Calculated properties

Q: What does r²SCAN on r²SCAN+rVV10 geometries give for a surface Ru atom (bonded to H and 9 Ru, and to C of the adsorbate; 0.1 Å above the adsorbate-free surface's top heavy atom) beside the adsorbed product of the step RuCp2 → C10H9Ru* + H* (RuCp2 dissociates at a C-H bond of a ring) on clean (0001) surface of ruthenium (at a coverage of 0.99/nm²) (remark: the product may have lower forms)?
A: The Bader charge on Ru in the ground state is 0.17 e and the final-state Bader charge of Ru, including the core-hole charge is -0.15 e.